Calculated properties

Compound; Case; Method; Remark; Result
zinc blende Al0.75Sc0.25N with P on 8.33% of the anion sites; stress-free, one quasi-random Al36Sc12P4N44 cell; r2SCAN+rVV10; -; "effective coordination number (ECN) of P 4.0; average length of bonds to P 2.300 angstrom"
Pca2₁ Hf0.5Zr0.5O2 with Sc on 3.12% and P on 3.12% of the cation sites; zero stress, one Hf15Zr15ScPO64 special quasirandom structure (SQS); r2SCAN+rVV10; -; "effective coordination number (ECN) of P 4.0; average length of bonds to P 1.568 angstrom; effective coordination number (ECN) of O 3.2; average length of bonds to O 2.094 angstrom"
layered hexagonal (held flat) Al0.67Sc0.33N with P on 8.33% of the anion sites; zero stress, one Al32Sc16P4N44 special quasirandom structure (SQS); r2SCAN+rVV10; -; "effective coordination number (ECN) of P 4.7; average length of bonds to P 2.345 angstrom"
anatase TiO2 co-doped with 2 P on Ti and 2 N on O sites per 8 formula units; lowest in energy of the arrangements tried, cell shape and volume relaxed, space group P21; r2SCAN+rVV10; not checked against measurements; "ECN of P 3.9; largest P displacement magnitude u_max from ideal positions 1.00 angstrom; largest O displacement magnitude u_max from ideal positions 0.92 angstrom; largest N displacement magnitude u_max from ideal positions 0.22 angstrom"